DFT results

amorphous HfO2 with 6.7 OH per nm², inhibitor layer of hexafluoroacetylacetone (enol) (bound by Hhfac + OH* → C5HO2F6* + H2O), 1.19 nm² cell; HSE06-D3(BJ)//r2SCAN+rVV10 (remark: r2SCAN+rVV10 missed its lab check on layers' densities and losses; one patch of a glass that a learned potential made); incremental reaction energy per molecule from 0 to 0.8 molecules per nm²: -0.87 eV; incremental reaction energy per molecule from 0.8 to 1.7 molecules per nm²: -0.80 eV; incremental reaction energy per molecule from 1.7 to 2.5 molecules per nm²: -0.42 eV; incremental reaction energy per molecule from 2.5 to 3.3 molecules per nm²: 0.84 eV
amorphous Al2O3 with 7.2 OH per nm², inhibitor layer of benzotriazole (bound by benzotriazole + OH* → C6H4N3* + H2O), 1.11 nm² cell; r2SCAN+rVV10 (remark: this method missed its lab check on layers' densities and losses; one patch of a glass that a learned potential made; the slab has a lower form); incremental reaction energy per molecule from 0 to 0.9 molecules per nm²: -0.63 eV; incremental reaction energy per molecule from 0.9 to 1.8 molecules per nm²: -0.51 eV; incremental reaction energy per molecule from 1.8 to 2.7 molecules per nm²: -0.56 eV; incremental reaction energy per molecule from 2.7 to 3.6 molecules per nm²: -0.17 eV; incremental reaction energy per molecule from 3.6 to 4.5 molecules per nm²: 0.78 eV
clean (110) surface of tungsten, inhibitor layer of butanoic acid (bound by nPrCOOH → C4H7O* + O* + ½ H2), 1.48 nm² surface unit cell; rev-vdW-DF2//r2SCAN+rVV10 (remark: r2SCAN+rVV10 missed its lab check on layers' densities and losses; the first product reacted further); incremental reaction energy per molecule from 0 to 0.7 molecules per nm²: -3.80 eV; incremental reaction energy per molecule from 0.7 to 1.3 molecules per nm²: -4.00 eV; incremental reaction energy per molecule from 1.3 to 2 molecules per nm²: -3.97 eV; incremental reaction energy per molecule from 2 to 2.7 molecules per nm²: -3.55 eV; incremental reaction energy per molecule from 2.7 to 3.4 molecules per nm²: -2.55 eV; incremental reaction energy per molecule from 3.4 to 4 molecules per nm²: -2.52 eV
a-SiO₂ (4.1 OH/nm²), inhibitor layer of butanoic acid (bound by nPrCOOH + OH* → C4H7O2* + H2O), 1.45 nm² surface unit cell; ωB97M-V//r2SCAN+rVV10 (remark: r2SCAN+rVV10 missed its lab check on layers' densities and losses; one patch of a glass that a learned potential made; the slab has a lower form); incremental reaction energy per molecule from 0 to 0.7 molecules per nm²: -0.34 eV; incremental reaction energy per molecule from 0.7 to 1.4 molecules per nm²: -0.14 eV; incremental reaction energy per molecule from 1.4 to 2.1 molecules per nm²: 0.13 eV; incremental reaction energy per molecule from 2.1 to 2.8 molecules per nm²: -0.19 eV; incremental reaction energy per molecule from 2.8 to 3.4 molecules per nm²: 0.07 eV; incremental reaction energy per molecule from 3.4 to 4.1 molecules per nm²: 0.36 eV
clean (1̄11) surface of monoclinic ZrO₂, ordered monolayer of the alcohol C18H38O (R-OH → RO* + H*, R = octadecyl, H* on a surface anion); optB88-vdW on rev-vdW-DF2 geometries (remark: not checked against measurements; a small difference, which magnifies errors; at one density or more, protons moved, so the layer isn't quite the equation's product); reaction energy ΔE_r per molecule inserted into the monolayer (from 2.25 to 4.51 molecules/nm², negative if downhill): -3.3 eV
TiN (100), bare, inhibitor layer of hexafluoroacetylacetone (enol) (bound by Hhfac → C5HO2F6* + ½ H2), 1.78 nm² surface unit cell; RPBE//r2SCAN+rVV10 (remark: r2SCAN+rVV10 missed its lab check on layers' densities and losses; its electronic state is in doubt; the full layer is bonded otherwise than a lone molecule); incremental reaction energy per molecule from 2.2 to 2.8 molecules per nm²: -0.25 eV; incremental reaction energy per molecule from 2.8 to 3.4 molecules per nm²: 4.33 eV
pristine (111) facet of Ir, ordered monolayer of the thiol C18H38S (R-SH → RS* + ½ H2, R = octadecyl); r2SCAN+rVV10 on rev-vdW-DF2 geometries (remark: not checked against measurements; a thicker slab probably binds a little more strongly; a small difference, which magnifies errors); reaction energy ΔE_r per molecule inserted into the monolayer (from 3.93 to 4.49 molecules/nm², negative if downhill): -3.0 eV; reaction energy ΔE_r per molecule inserted into the monolayer (from 4.49 to 5.24 molecules/nm², negative if downhill): -1.0 eV
pristine (111) facet of Cu, ordered monolayer of the amine C4H11N (R-NH2 → RNH2*, R = butyl); BEEF-vdW on rev-vdW-DF2 geometries (remark: not checked against measurements; a small difference, which magnifies errors); reaction energy ΔE_r per molecule inserted into the monolayer (from 3.64 to 4.55 molecules/nm², negative if downhill): -0.9 eV